Computed values

At the SevenNet-l3i5 (machine-learned potential) level, Al3Ga2Sb5 (space group C2) shows a V/N of 30.0 Å3/atom.
According to DFT (LDA), BiSbI6 (space group P312, No. 149) has a V/N of 38.7 Å3/atom.
According to DFT-PBEsol, a V_S^{0} center in Zn2SSe (space group P-4m2, No. 115) (32-atom cell, from the pure elements) has a formation energy E_f of 3.76 eV.
At the DFT-PBE level, a F_O center (3-fold site) in baddeleyite (ZrO2) (1 in 16) (remark: doubtful: it includes the strain energy of another functional's geometry) shows an energy of substitution of 0.90 eV.
According to vdW-DF-C09, the (100) surface of TaNb3V2C6 (space group C2/m) (4.6 Å film) has a WF of 4.21 eV.
At the DFT-PBEsol level, a (001) thin film of AgCuSn (about 13 Å thick, with In for the outermost Sn) (remark: doubtful) shows a WF of 4.15 eV.
According to RPBE, a (10-10) film of Ta2NbN3 (about 14 Å thick (on the ordered crystal's own axes)) has a WF of 4.26 eV.
At the DFT-PBE level, NbMoCN (space group P3m1, No. 156) (remark: without LO-TO splitting) shows a highest phonon wavenumber at q = 0 (without LO–TO splitting) of 638 cm^-1.
At the MACE-MPA-0 (machine-learned potential) level, a V_Hf^{0} center in Ti3HfCN3 (space group R3m, No. 160) (32-atom cell, from the pure elements) shows a formation energy E_f of 4.93 eV.
At the DFT-r2SCAN level, a (1 1 0)-oriented surface of CoPt2Ni (space group Pmmm, No. 47) (4.4 Å film) shows a WF of 5.24 eV.
At the DFT-PBE level, Ir substituting for Ru in LiRuF6 (space group R-3) (1 in 4) (remark: doubtful) shows a unit-cell edge length a of 5.274 Å, a unit-cell parameter c of 13.69 Å and a ΔV/V (per-atom volumes) of -0.651 %.
At the PET-OMAD-S (machine-learned potential) level, TaMoC2 (space group P-6m2, No. 187) shows a VRH shear modulus G of 172.3 GPa, a Hill Young's modulus EH of 433.5 GPa, an elastic stiffness constant C11 of 500.0 GPa, an elastic stiffness constant C12 of 165.1 GPa, an elastic stiffness constant C13 of 177.6 GPa and an elastic stiffness constant C33 of 674.0 GPa.
At the DFT-HSE06 level, a (1 0 0)-oriented surface of monoclinic AlNbO4 (17.5 Å film) shows an ionization energy of 8.74 eV.
According to DFT-PBE, a Pd_Cu center (16-fold site) in cubic LuCu5 (1 in 20) has a unit-cell edge length a of 7.004 Å, a doped-site bond distance d_avg, averaged over the 16 nearest neighbours of 2.942 Å and a ΔV/V (per-atom volumes) of 0.355 %.
According to PET-MAD-S 1.6 (machine-learned potential), BeSnAs2 (space group R3m) has an elastic stiffness constant C44 of 34.62 GPa.
At the DFT-r2SCAN level, a P_O center (1-fold site) in Zn4SnSiO8 (space group F-43m, No. 216) (1 in 32) shows a calculated maximum gap around the Fermi energy of 0.800 eV and a calculated E_gap (HOMO-LUMO) of 0.000 eV.
At the DFT (LDA) level, a (11-20)-oriented surface of AuAgAl (space group R3m, No. 160) (7.4 Å film) shows an electronic DOS in a window of about ±0.2 eV centered on the Fermi energy of 0.314 states/eV per atom.
At the SCAN level, P substituting for Se (site 3 of 3) in a sheet of Sb4Se3Te3 (1 in 6) (remark: doubtful) shows a WF of 5.13 eV.
According to DFT-PBE, a (11-20) thin film of TiN (about 7 Å thick, with Mo for the outermost Ti) has a WF of 4.35 eV.
According to DFT-PBEsol, a (0 0 1)-oriented surface of rock-salt PbTe (6.4 Å film) has an E_surf of 0.19 J m-2.
At the PET-OMAD-S (machine-learned potential) level, InGaSSe (space group R3m, No. 160) (remark: doubtful: it includes the strain energy of another functional's geometry) shows a ΔHf of -0.50 eV per atom.
According to DFT-PBEsol, Pt2Al3Ga (space group Pn-3m, No. 224) has a ΔHf of -0.81 eV per atom.
At the vdW-DF-cx level, a (0 0 1)-oriented surface of Pd3Ni (space group C2/c, No. 15) (4.4 Å film) shows a magnetic moment of 0.43 μB per atom.
According to r2SCAN+D3(BJ), Ge5SiC2 (space group P3m1) (remark: doubtful: it includes the strain energy of another functional's geometry) has a ΔHf of 0.51 eV per atom.